Simulation summary

Σ17 (530)[001] symmetric tilt boundary in bcc molybdenum containing oxygen impurities, interstitial, 1.15 solute atoms per nm²
functional: r²SCAN
minimum O-Mo distance: 2.01 Å
q_Bader(O solute): -1.24 e
expansion normal to the boundary relative to the clean boundary: 0.06 Å